Calculated properties

We ran PBE0-D3(BJ) on gaseous NiBr and found that its permanent dipole moment is 4.56 D, its HOMO level is -6.71 eV, its calculated ΔE_HOMO-LUMO is 3.74 eV, its ZPVE is 1.9 kJ mol⁻¹, its standard-state entropy at 298 K is 253 J/(mol K) and its harmonic wavenumber of the strongest infrared band is 322 cm-1.

We ran HSE06 on r2SCAN geometries on a Zn atom (with a share of the trapped electrons; neighbours O at 1.92, 1.98 and 2.05 Å; nearest metal In at 2.58 Å; 2.47 Å from the defect) at interstitial H (charge -1; as a hydroxyl; nearest metals Zn at 2.4 Å, Zn at 2.5 Å, Ga at 2.5 Å, Ga at 2.8 Å and In at 3.2 Å) in amorphous phase of In-Ga-Zn-O with 1:1:4 cation stoichiometry (remark: such values missed their lab check; a learned potential made the glass; it may ionize in a larger cell; metals trap two of the electrons, and in HSE06 such forms are almost never as stable as charge +1; includes a lasting rearrangement of the glass) and found that its QCC C_Q for Zn-67 is 15.4 MHz and its asymmetry ηQ of the quadrupole coupling tensor is 0.64.

When hexamethyldisilazane adsorbed on a-SiO2 slab with 4.1 surface OH per nm² (1.45 nm² cell, gas at 10 Pa) is calculated with transition-state theory on r2SCAN+rVV10 (remark: not checked against measurements; one patch of a glass that a learned potential made; the reference surface relaxed to a lower form; the slab has a lower form), the base-10 logarithm of the equilibrium fractional coverage of the intact adsorbate at 250 °C, without reactions is -4.7.

We ran rev-vdW-DF2 on cyclo[CH(SiH)CHCHCHCH] adsorbed on Si-terminated TaSi2(10-12) and found that its d_min(Si_ads-Si_surf) is 2.45 Å, its d_min(Si–Ta), adsorbate Si to surface Ta is 2.60 Å, its d_min(H–Ta), adsorbate H to surface Ta is 1.88 Å, its d_min(C–Si), adsorbate C to surface Si is 2.04 Å, its Si–H bond distance in the adsorbate is 1.79 Å and its Si–C bond distance in the adsorbate is 1.93 Å.